Computed values

formula, case, method, remark, Mn–C stretching force constant for the nearest C atom [eV/Å²], radial force constant kr between Mn and each of the 2nd to 4th closest neighbouring C atoms [eV/Å²], bond-stretching force constant k between Mn and its 5th through 7th closest C atoms [eV/Å²], bond-stretching force constant k between Mn and its 8th through 10th closest C atoms [eV/Å²]
cubic diamond (C), "Mn(i) center, defect charge of +1", DFT-PBEsol, "from a small supercell, whose images affect the defect strongly; rough, as a distortion around the defect is nearly unstable", 23.1, 24.0, 15.0, 14.1